When ZrTi2VSi4 [Pmm2] is calculated with GGA-PBE, the lowest ω_opt(Γ) (< 0 if imaginary) is 84.24 cm-1.
When InN (indium nitride) (at 1.5 GPa) is calculated with PBE+D3, the lowest ω_opt(Γ) (< 0 if imaginary) is 76.56 cm-1.
We ran PBE+D3(BJ) on WMoS2Se2 [R3m] (at 3 GPa) and found that its lowest ω_opt(Γ) (< 0 if imaginary) is 40.27 cm-1.
We ran MACE-MPA-0 (machine-learned potential) on MgZnSnSiO6 [R3] and found that its lowest ω_opt(Γ) (< 0 if imaginary) is 131.5 cm-1.
We ran revPBE on B2 AlPd (+1.6% uniaxial strain along [110]) and found that its lowest ω_opt(Γ) (< 0 if imaginary) is 208.0 cm-1.
We ran EAM (force field) on FeCoPdAu [Pmmm] and found that its lowest ω_opt(Γ) (< 0 if imaginary) is 108.4 cm-1.
We ran PET-MAD-S 1.6 (machine-learned potential) on LiPbN [P42/mmc] (at 1.5 GPa) and found that its lowest ω_opt(Γ) (< 0 if imaginary) is -170.0 cm-1.
We ran PET-OMat-S (machine-learned potential) on ordered Zr0.25Ti0.75Si [Pm] and found that its lowest ω_opt(Γ) (< 0 if imaginary) is 159.1 cm-1.
We ran PET-OMat-S (machine-learned potential) on CrMnP [P4/nmm] and found that its lowest ω_opt(Γ) (< 0 if imaginary) is 192.3 cm-1.
We ran MACE-MPA-0 (machine-learned potential) on Al2Ga2SbBi3 [Pm] (remark: doubtful: it relaxed to a cell whose proportions differ from the given one's by over 8%) and found that its lowest ω_opt(Γ) (< 0 if imaginary) is 29.42 cm-1.
When an atomically thin sheet of PtSe2 (platinum diselenide) is calculated with PET-MAD-S 1.6 (machine-learned potential), the lowest ω_opt(Γ) (< 0 if imaginary) is 161.3 cm-1.
We ran DFT-LDA on anti-CdI2-type silver(I) oxide (+3% biaxial strain in the (0001) plane) and found that its lowest ω_opt(Γ) (< 0 if imaginary) is 141.8 cm-1.
We ran PET-OMat-S (machine-learned potential) on MoSn3S8 [R-3m] and found that its lowest ω_opt(Γ) (< 0 if imaginary) is 49.83 cm-1.
We ran PET-OMat-S+D3(BJ) (machine-learned potential) on ordered Mg0.5Zn0.5O [Pmc21] (-1% uniaxial strain along [100]) and found that its lowest ω_opt(Γ) (< 0 if imaginary) is 97.18 cm-1.
When Pb2NbZrO6 [Fm-3m] is calculated with GGA-PBE, the lowest ω_opt(Γ) (< 0 if imaginary) is -102.2 cm-1.
We ran Stillinger-Weber (force field) on ordered ZnS0.5Se0.5 [P3m1] (at 2 GPa) and found that its lowest ω_opt(Γ) (< 0 if imaginary) is 58.71 cm-1.